Calculations on a Ga atom (bonded to 4 O; 2.75 Å from the defect) at interstitial H (charge -1; as a hydroxyl; nearest metals In at 2.6 Å, Zn at 2.6 Å, Ga at 2.7 Å, Ga at 2.8 Å and In at 3.0 Å) in amorphous InGaZnO$_4$ with DFT (r2SCAN) (remark: not checked against measurements; a learned potential made the glass; metals trap two of the electrons, and in HSE06 such forms are almost never as stable as charge +1; includes a lasting rearrangement of the glass; without the cell's charged background, about 0.2 eV higher per unit of positive charge; with the core hole its sign may differ) yield an initial-state Ga 1s binding-energy shift (relative to its element's mean in the defect-free film) of 0.07 eV and an initial-state Ga 1s binding-energy shift (relative to the same atom without the defect) of -0.13 eV.